Computed values

Formula & Symmetry & System & Theory & Calculated lowest direct bandgap [eV] & expt. \\
\hline
AlInN2 & P3m1 & on the lattice of AlGaN2 & hybrid DFT (HSE06) & 2.801 & Al0.5In0.5N (alloy, wurtzite, P63mc): optical gap = 2.56 eV (film, sputtered on sapphire, degenerate n-type 10^20-10^21 cm-3, Burstein-Moss shifted) \\